According to PBEsol, a (001) film of La3Pt2Cu4 (about 8 Å thick ({10-11} on the underlying hexagonal axes), with Au for the outermost Cu) has a mean distance to the nearest neighbour of 2.693 Å, a height between the outermost atoms of 6.323 Å and a distance from a replaced site to the nearest atom of the rest of the film of 2.724 Å.

At the r²SCAN level, the (11-20) surface of Pt3Ni4 in R-3m (5.3 Å film) shows a mean distance to the nearest neighbour of 2.455 Å, a distance between the film's outermost nuclei of 4.122 Å and a shortest distance between two atoms of 2.345 Å.

According to r²SCAN, the (100) face of TlGaSe₂ in I4/mcm, #140 (8.0 Å thin film) has a mean distance to the nearest neighbour of 2.630 Å, a distance between the film's outermost nuclei of 6.656 Å and a shortest distance between two atoms of 2.406 Å.

At the HSE06 level, the (110) face of Pb₄SSe₂Te in P4/mmm, #123 (9.2 Å thin film) shows a mean distance to the nearest neighbour of 2.983 Å, a distance between the film's outermost nuclei of 6.465 Å and a shortest distance between two atoms of 2.839 Å.